BiPb$_{2}$Te$_{4}$ in R-3m, rhombohedral
functional: DFT-r2SCAN
magnetic moment per atom: 0.00 Bohr magnetons per atom

HgSrO$_{2}$ in R-3m, rhombohedral
functional: DFT-r2SCAN
magnetic moment per atom: 0.00 Bohr magnetons per atom